formula & system & method & remark & fluorine–chlorine separation in the transition state for the bond that breaks [Å] \\
\hline
pristine monoclinic ZrO2(-111) & etch step ClF3(g) → ClF2 (on 1 O) + F (on 1 Zr) (ClF3 breaking its Cl-F bond), 1.33 nm² cell & r2SCAN+rVV10 & other bonds change too & 1.70 \\